Computed values

ordered Si0.5Ge0.25Sn0.25 in No. 115 (uniaxial strain ∥ [001]: -2%) was studied in MACE-MPA-0 (machine-learned potential) (remark: without LO-TO splitting), where its top zone-centre optical mode equals 319 cm-1.
Within DFT-PBE, MgMnO2 in No. 8 (remark: not the ground state) is found to have a magnetic moment per atom of 1.25 μB per atom.
Within DFT-PBE, Na3NbO8 in No. 121 (-1% (001) biaxial strain) (remark: doubtful) is found to have an electron band mass of 1.77 m_e.
Within DFT-PBEsol, lead(II) zirconate (PbZrO3) in No. 38 (uniaxial strain ∥ [010]: +1%) is found to have an electron band mass of 0.33 m_e.
lonsdaleite germanium (-2.4% (0001) biaxial strain) was studied in PET-MAD-S 1.6 (machine-learned potential), where its wavenumber of the lowest-lying optical phonon at the Brillouin zone centre (negative if imaginary) equals 62.58 cm-1.
Within SevenNet-l3i5 (machine-learned potential), ordered LaSi0.5Ge0.5 in No. 31 is found to have a wavenumber of the lowest-lying optical phonon at the Brillouin zone centre (negative if imaginary) of 65.19 cm-1.
ordered SnS1.6Se0.4 in No. 156 was studied in MACE-MPA-0+D3(BJ) (machine-learned potential), where its G_VRH equals 23.07 GPa, its Young's modulus (Voigt–Reuss–Hill average) equals 57.57 GPa, its elastic constant C11 equals 127.9 GPa, its elastic constant C12 equals 43.45 GPa, its elastic constant C13 equals 10.15 GPa and its elastic constant C33 equals 36.07 GPa.
Mo3ReS8 in No. 187 was studied in PBE+D3(BJ), where its a equals 3.145 Å, its c-axis length equals 24.00 Å, its ρ_calc equals 5.901 g/cc and its average distance from each atom to its closest neighbor equals 2.398 Å.
ScNbO4 in Cmmm (on the lattice of YNbO4) was studied in DFT-PBE, where its average distance from each atom to its closest neighbor equals 2.066 Å and its mean distance d_avg of the 6 nearest atoms from the Sc site equals 2.215 Å.
Within optB88-vdW, BrPW in No. 187 is found to have a N(E) within ~0.2 eV of EF of 0.904 states/eV per atom.
Ga4NP3 in No. 115 (shear strain of +6.75% between the [100] and [001] directions) was studied in revPBE+D3(BJ), where its mh* (harmonic average over directions) equals 0.196 m_e, its elastic strain energy equals 17.51 meV atom⁻¹ and its shear stress equals 4.634 GPa.
Within DFT-PBEsol, nickel monosilicide (NiSi) in No. 216 is found to have a N(E) within ~0.2 eV of EF of 0.491 states/eV per atom and a ⟨vF⟩ of 8.322 10⁵ m/s.
In experiments on HfNiSn (F-43m), the density is 10.5 g/cm³ (AgAsMg type, powder, X-ray density) and a = 6.083 Å (AgAsMg type, powder). half-Heusler hafnium nickel stannide in No. 216 was studied in DFT (LDA), where its ρ_calc equals 10.98 g/cc, its average distance from each atom to its closest neighbor equals 2.595 Å, its a equals 5.994 Å and its mean distance d_avg of the 8 nearest atoms from the Ni site equals 2.595 Å.
Within GFN1-xTB (tight binding), ordered MoSe1.75Te0.25 in No. 6 (remark: doubtful: it relaxed to a cell whose proportions differ from the given one's by over 8%) is found to have a mh* (harmonic average over directions) of 1.193 m_e, a G_VRH of 24.74 GPa, a Young's modulus (Voigt–Reuss–Hill average) of 63.29 GPa and a Poisson's ratio (Hill) of 0.279.
Cd2Ge2La in No. 164 was studied in RPBE, where its N(E) within ~0.2 eV of EF equals 0.468 states/eV per atom.
Within DFT-PBEsol, Co2NiRu2Si10 in No. 8 (+3% (001) biaxial strain) is found to have an a of 12.15 Å, a lattice parameter b of 5.968 Å, a c-axis length of 8.246 Å, a ρ_calc of 5.321 g/cc, an average distance from each atom to its closest neighbor of 2.338 Å and a shortest Co–neighbor distance in the first coordination shell of 2.317 Å.